HSE06+rVV10 on r²SCAN+rVV10 geometries gives one Sb atom on free-standing monolayer 1H-MoSe2 with one Se vacancy in the upper face (remark: not checked against measurements) an out-of-plane diffusion barrier across the sheet from the top side, from the landing site of 6.52 eV and a bottom-to-top penetration barrier (Eb) from the as-landed adsorbed state of 3.01 eV.
r²SCAN predicts that the O primary knock-on atom (PKA) in aluminum oxide (corundum, PKA CN = 4 (Al), N = 190 atoms, T = 0 K, impulse ~3° off a ligand→PKA vector and 45° off a PKA→ligand vector, polar angle 60° from c, impact parameter b = 1.0 Å for the O atom 4.5 Å ahead, one MD run with E_PKA = 35.7 eV) (remark: not checked against measurements) has a stored energy of the relaxed damage of 11.67 eV.
PBE0-D3(BJ)//ωB97X-D3(BJ) predicts that the removal of one oxygen atom from an isolated RuO3F molecule to leave RuO2F (remark: not checked against measurements) has a bond dissociation energy at 0 K of 3.20 eV.
rev-vdW-DF2//r²SCAN+rVV10 gives the ligand transfer F* + SiCl4 → Cl* + SiFCl3, which hands Cl to a top Zn atom (originally bonded to 4 F and 1 O; already with 1 Cl in place of as many F) on (10-10) surface of fluorinated wurtzite-type ZnO, 11.9 F atoms/nm² (1.34 nm² surface cell) (remark: not checked against measurements; the surface is metastable, as it has a lower form) a pre-reaction adsorption energy, negative for a bound state of -0.37 eV, an energy of the separated products relative to the separated reactants of -0.91 eV, an E(adsorbed products) − E(separated reactants) of -1.25 eV and a ΔE_des of the gaseous product of 0.35 eV.
optB88-vdW//r²SCAN+rVV10 predicts that the reaction MoCl5 → MoCl4(NH)* + Cl* (in which its Mo-Cl bond parts, with what it took from the surface in brackets) on NH2/NH3-terminated AlN(0001), with NH2 on 3/4 and NH3 on 1/4 of the topmost Al atoms (1.00 nm² supercell) (remark: r2SCAN+rVV10 missed its lab check on barriers; includes a surface proton's move; other bonds change too; the polar slab has an unscreened field) has a ΔE‡ (from the adsorbed state) of 1.44 eV.
RPBE on rescaled r²SCAN geometries predicts that a free-standing 0.67 nm thick (110) film of Rh (Fm-3m) (5 atomic layers, with 9.8 Cl atoms/nm² adsorbed in an ordered layer on the top face) (remark: functionals differ widely on its moments) has an electronic density of states D(EF) per atom of the conducting material of 2.09 states/(eV atom).
transition-state theory on rev-vdW-DF2//r²SCAN+rVV10 gives methoxytrimethylsilane adsorbed on a-SiO2 with a surface OH coverage of 4.1 per nm² (1.45 nm² supercell) (remark: not checked against measurements; one patch of a glass that a learned potential made; the slab has a lower form) an Arrhenius activation energy of molecular desorption at 250 °C of 0.87 eV, a lg(k_des/s⁻¹), molecular desorption, T = 150 °C of 7.8, a lg(k_des/s⁻¹), molecular desorption, T = 250 °C of 9.8, a lg(k_des/s⁻¹), molecular desorption, T = 350 °C of 11.1 and a lg(k_des/s⁻¹), molecular desorption, T = 450 °C of 12.1.
RPBE//r²SCAN+rVV10 predicts that the reaction 1/2 O2(g) → O(surface) on initially bare Pt(111), after adsorbing 5.0 O per nm² (0.80 nm² cell) (remark: r2SCAN+rVV10 missed its lab check; r2SCAN+rVV10's magnetism here may be an artefact) has a mean ΔE_rxn from zero up to this coverage of -0.63 eV and an interval-averaged reaction energy (coverage from 3.7/nm² to the current coverage) of -0.10 eV.
r²SCAN gives an O atom (bonded to 2 In, 1 Ga and 1 Zn; 3.30 Å from the defect) at an O vacancy (charge +2; the missing O was bonded to 2 In and 1 Ga; nearest metals In at 2.2 Å, Ga at 2.3 Å, In at 2.4 Å, In at 3.3 Å and Ga at 3.6 Å) in low-density amorphous structure of InGaZnO4 at 5.53 grams per cubic centimetre (remark: such values missed their lab check; a learned potential made the glass; the sign means little, as η is near 1) a C_Q(¹⁷O) of -2.92 MHz and an asymmetry parameter η of the electric field gradient tensor of 0.90.
RPBE ΔSCF on r²SCAN+rVV10 geometries predicts that a W atom (in C5O5W; bonded to 5 C, and to O of the surface) of reacted W(CO)6 (split into C5O5W (on Mo and O) and CO (on Mo)) on Mo(110), with half a layer of O in threefold hollows (2×1) (coverage 0.89 per nm²) (remark: its lab check passed, but had no case like this; its calibration, in a metal, may not carry over; other products may be lower; less sure for a transition metal in a compound) has a W 4f7/2 core-level binding energy relative to EF (calibrated against one experimental peak) of 31.50 eV.
PBEsol (partly with r²SCAN force constants) + T-matrix and Boltzmann transport predicts that a substitutional Li impurity at the Ga site (LiGa) in monoclinic gallium(III) oxide (Ga_tet site, -2 charge state, n_def = 1×10²⁰ cm⁻³, scattering by free carriers not included, isotropic average) (remark: the same calculation in r2SCAN missed its lab check on dopants that give free carriers; the defect's scattering is probably a little low; the change in the bonds probably reaches beyond the atoms calculated) has a lattice thermal conductivity (LTC) at T = 200 K of 23.4 W/m·K, a lattice thermal conductivity (LTC) at T = 400 K of 11.1 W/m·K and a lattice thermal conductivity (LTC) at T = 600 K of 7.40 W/m·K.
B2GP-PLYP-D3(BJ)//ωB97X-D3(BJ) predicts that the gas-phase dissociative ionization e⁻ + AlH2(hmds) → AlH2 + hmds⁺ (rearranged) + 2 e⁻ (hmds: bis(trimethylsilyl)amido) (remark: not checked against measurements) has an Eth (thermochemical, 0 K) of 10.39 eV.